amorphous InGaZnO4 of low density (5.53 g/cm³), In atom (neighbours O at 2.04, 2.05, 2.05 and 2.16 Å; nearest metal Zn at 3.21 Å; 2.32 Å from the defect) at an O vacancy (charge +2; the missing O was bonded to 3 In and 1 Ga; nearest metals Ga at 2.1 Å, In at 2.3 Å, In at 2.6 Å, In at 2.6 Å and Ga at 3.3 Å) by HSE06 on r2SCAN geometries (remark: such values missed their lab check, which had only other elements; a learned potential made the glass; includes a lasting rearrangement of the glass) → ¹¹⁵In quadrupolar coupling constant C_Q -250 MHz, quadrupolar asymmetry 0.80